H_i in a-In-Zn-O (In:Zn = 5:1) was studied in HSE (remark: a learned potential made the glass; not checked against measurements), where its standard deviation over sites of the lowest single-hop barrier (charge +1, the proton moves to another O) equals 0.29 eV.
one H substituting for O in amorphous InGaZnO₄ was studied in HISS (remark: a learned potential made the glass; not checked against measurements; in r2SCAN it would probably ionise first at some sites), where its standard deviation over sites of the lowest single-hop barrier (charge +1, from H on metal to a hydroxyl) equals 0.32 eV and its standard deviation over sites of the lowest single-hop barrier (charge +1, H moves among the metals) equals 0.68 eV.